Computed values

According to DFT-r2SCAN, Zr2C (P42/mnm) has a CIELAB lightness of 69, an a* value of -2, a color parameter b* of 0.00 and a metric chroma C*<sub>ab</sub> of 2.